Crystal & Space group & Functional & Result \\
\hline
ZnHfN$_2$ & P3m1, no. 156 & r²SCAN & elastic constant C$_{11}$ 380 GPa; elastic constant C$_{12}$ 138 GPa; elastic constant C$_{13}$ 97.2 GPa; elastic constant C$_{33}$ 386 GPa; elastic constant C$_{44}$ 57.3 GPa; elastic constant C$_{14}$ 6.0 GPa \\
Y2WO6 & P212121 & r²SCAN & elastic constant C$_{44}$ 64.1 GPa; elastic constant C$_{55}$ 63.7 GPa; elastic constant C$_{66}$ 71.0 GPa \\
MgInAlSe$_4$ & I-4, no. 82 & r2SCAN+rVV10 and r2SCAN & elastic constant C$_{16}$ 0.5 GPa \\
BiS2 & P21 & r2SCAN+rVV10 and r2SCAN & elastic constant C$_{46}$ -0.1 GPa \\
CuCrV$_4$O$_{12}$ & C2, no. 5 & r2SCAN+U and HSE06 & elastic constant C$_{11}$ 130 GPa; elastic constant C$_{12}$ 57.7 GPa; elastic constant C$_{13}$ 53.2 GPa; elastic constant C$_{22}$ 103 GPa; elastic constant C$_{23}$ 50.4 GPa; elastic constant C$_{33}$ 116 GPa \\
CaYO$_2$(O$_2$) & Cm, no. 8 & r2SCAN and HSE06 & elastic constant C$_{46}$ 10.1 GPa \\
CaZn$_2$TeO$_6$ & R3, no. 146 & r²SCAN & elastic constant C$_{11}$ 240 GPa; elastic constant C$_{12}$ 119 GPa; elastic constant C$_{13}$ 84.7 GPa; elastic constant C$_{33}$ 198 GPa; elastic constant C$_{44}$ 53.4 GPa; elastic constant C$_{14}$ -2.0 GPa \\
CdZn$_7$Se$_8$ & F-43m, no. 216 & r²SCAN & elastic constant C$_{11}$ 85.4 GPa; elastic constant C$_{12}$ 51.9 GPa; elastic constant C$_{44}$ 37.3 GPa \\
Cu(NO$_3$)$_2$ & Pmn2$_1$, no. 31 & r2SCAN and HSE06 & elastic constant C$_{11}$ 67.4 GPa; elastic constant C$_{12}$ 10.6 GPa; elastic constant C$_{13}$ -6.1 GPa; elastic constant C$_{22}$ 30.5 GPa; elastic constant C$_{23}$ 11.4 GPa; elastic constant C$_{33}$ 27.9 GPa \\
βII-Li$_2$MnSiO$_4$ & - & r2SCAN+U and HSE06 & elastic constant C$_{11}$ 205 GPa; elastic constant C$_{12}$ 78.6 GPa; elastic constant C$_{13}$ 74.6 GPa; elastic constant C$_{22}$ 131 GPa; elastic constant C$_{23}$ 43.7 GPa; elastic constant C$_{33}$ 156 GPa \\
RbOH & Cmc2$_1$, no. 36 & r²SCAN & elastic constant C$_{44}$ 15.5 GPa; elastic constant C$_{55}$ 21.2 GPa; elastic constant C$_{66}$ 6.1 GPa \\
Mg2CdZn2Te5 & I-4m2 & r2SCAN+rVV10 and r2SCAN & elastic constant C$_{11}$ 71.3 GPa; elastic constant C$_{12}$ 22.9 GPa; elastic constant C$_{13}$ 37.2 GPa; elastic constant C$_{33}$ 60.2 GPa; elastic constant C$_{44}$ 22.0 GPa; elastic constant C$_{66}$ 10.0 GPa \\
Ba$_2$GeTe$_4$ & Ama2, no. 40 & r2SCAN+rVV10 and r2SCAN & elastic constant C$_{44}$ 12.5 GPa; elastic constant C$_{55}$ 12.0 GPa; elastic constant C$_{66}$ 11.4 GPa \\
Nd3MnAlS7 & P63 & r2SCAN and HSE06 & elastic constant C$_{11}$ 112 GPa; elastic constant C$_{12}$ 36.2 GPa; elastic constant C$_{13}$ 49.2 GPa; elastic constant C$_{33}$ 72.0 GPa; elastic constant C$_{44}$ 40.1 GPa \\
LaBiO3 & R3c & r²SCAN & elastic constant C$_{11}$ 100 GPa; elastic constant C$_{12}$ 69.4 GPa; elastic constant C$_{13}$ 19.3 GPa; elastic constant C$_{33}$ 47.8 GPa; elastic constant C$_{44}$ 18.8 GPa; elastic constant C$_{14}$ 5.7 GPa \\
Zn$_7$P$_{10}$ & Fdd2, no. 43 & r²SCAN & elastic constant C$_{44}$ 63.3 GPa; elastic constant C$_{55}$ 57.8 GPa; elastic constant C$_{66}$ 45.1 GPa \\
Na5Nd4Ge4O16F & I-4 & r²SCAN & elastic constant C$_{11}$ 139 GPa; elastic constant C$_{12}$ 73.9 GPa; elastic constant C$_{13}$ 62.8 GPa; elastic constant C$_{33}$ 156 GPa; elastic constant C$_{44}$ 43.0 GPa; elastic constant C$_{66}$ 35.8 GPa \\
chalcopyrite CuBSe2 & I-42d & r²SCAN & elastic constant C$_{11}$ 151 GPa; elastic constant C$_{12}$ 69.9 GPa; elastic constant C$_{13}$ 75.1 GPa; elastic constant C$_{33}$ 139 GPa; elastic constant C$_{44}$ 69.1 GPa; elastic constant C$_{66}$ 73.9 GPa \\
Sr$_2$InAlO$_5$ & Cmc2$_1$, no. 36 & r²SCAN & elastic constant C$_{44}$ 60.2 GPa; elastic constant C$_{55}$ 60.1 GPa; elastic constant C$_{66}$ 72.2 GPa \\
BaSi$_7$N$_{10}$ & Pc, no. 7 & r²SCAN & elastic constant C$_{46}$ -15.6 GPa \\
CsMoO$_2$(NO$_3$)$_3$ & C2, no. 5 & r²SCAN & elastic constant C$_{11}$ 19.7 GPa; elastic constant C$_{12}$ 6.8 GPa; elastic constant C$_{13}$ 5.8 GPa; elastic constant C$_{22}$ 16.0 GPa; elastic constant C$_{23}$ 10.7 GPa; elastic constant C$_{33}$ 23.9 GPa \\
Ti$_3$O$_3$N$_2$ & Cm, no. 8 & r²SCAN & elastic constant C$_{44}$ 120 GPa; elastic constant C$_{55}$ 84.3 GPa; elastic constant C$_{66}$ 55.2 GPa; elastic constant C$_{15}$ 7.7 GPa; elastic constant C$_{25}$ -3.1 GPa; elastic constant C$_{35}$ -3.4 GPa \\
Ba$_3$Dy$_4$O$_9$ & R32, no. 155 & r²SCAN & elastic constant C$_{11}$ 194 GPa; elastic constant C$_{12}$ 88.7 GPa; elastic constant C$_{13}$ 60.1 GPa; elastic constant C$_{33}$ 215 GPa; elastic constant C$_{44}$ 40.7 GPa; elastic constant C$_{14}$ -4.5 GPa \\
Tl$_3$PbCl$_5$ & P4$_1$, no. 76 & r2SCAN+rVV10 and r2SCAN & elastic constant C$_{16}$ 1.4 GPa \\